First-principles data

1. B1 Co3 Sn1 (Pm$\bar{3}$m, no. 221), (111) surface plane, outermost layer a half-occupied layer of B, subsurface Co$_3$Sn: r²SCAN surface energy 1.85 J/m2
2. L21 Au$_2$ZrIn, (111) surface plane, outermost layer a half-occupied layer of In, subsurface Au: r²SCAN surface energy 0.99 J/m2
3. Cu2 Mg1 Se4 Si1 (I$\bar{4}$2m, no. 121), (001) surface plane, outermost layer a half-occupied layer of Cu, subsurface 2 Se: r²SCAN surface energy 0.33 J/m2
4. As1 K3 (P6$_3$/mmc, no. 194), (10$\bar{1}$0) surface plane, outermost layer a half-occupied layer of K, subsurface K$_2$As: r2SCAN+rVV10 surface energy 0.28 J/m2